First-principles data

dielectric-dependent PBE0 gives the GaN–Mg2Sc2O5 interface (remark: a learned potential made the glass) a calculated energy gap of the insulator of 5.77 eV. dielectric-dependent PBE0 gives the 4H-SiC–Sc0.8Hf0.2O0.97N0.42 interface (remark: a learned potential made the glass) a calculated energy gap of the insulator of 4.07 eV. dielectric-dependent PBE0 predicts that the GaN–Y2O3 interface (remark: a learned potential made the glass) has a calculated energy gap of the insulator of 5.46 eV. dielectric-dependent PBE0 predicts that the 4H-SiC–Mg0.5Si0.5O0.91N0.39 interface (remark: a learned potential made the glass) has a calculated energy gap of the insulator of 5.69 eV. dielectric-dependent PBE0 predicts that the GaN–LaO1.09N0.27 interface (remark: a learned potential made the glass) has a calculated energy gap of the insulator of 3.21 eV. dielectric-dependent PBE0 predicts that the GaN–Al0.7P0.3O1.8 interface (remark: a learned potential made the glass) has a calculated energy gap of the insulator of 8.59 eV. dielectric-dependent PBE0 gives the GaN–Si0.9P0.1O2.05 interface (remark: a learned potential made the glass) a calculated energy gap of the insulator of 9.72 eV. dielectric-dependent PBE0 gives amorphous Be2Y2O5 on 4H-SiC (remark: a learned potential made the glass) a calculated energy gap of the insulator of 6.58 eV. dielectric-dependent PBE0 gives amorphous Ta0.6Nd0.4O1.28N0.55 on 4H-SiC (remark: a learned potential made the glass; 4f levels left out) a calculated energy gap of the insulator of 3.98 eV. dielectric-dependent PBE0 gives amorphous Si0.6Nd0.4O1.1N0.47 on 4H-SiC (remark: a learned potential made the glass; 4f levels left out) a calculated energy gap of the insulator of 5.33 eV. dielectric-dependent PBE0 predicts that amorphous Hf0.6Nd0.4O1.1N0.47 on 4H-SiC (remark: a learned potential made the glass; 4f levels left out) has a calculated energy gap of the insulator of 4.03 eV. dielectric-dependent PBE0 gives amorphous Si0.6Nd0.4O1.8 on 4H-SiC (remark: a learned potential made the glass; 4f levels left out) a calculated energy gap of the insulator of 7.25 eV.